Simulation summary

[r2SCAN meta-GGA] InTa3N6 [R3]: atomic volume = 11.9 Å3/atom
[r2SCAN+U] Mn5O8 [P4_332, No. 212]: shear modulus of elasticity = 43 GPa, Young's modulus (Y) = 116 GPa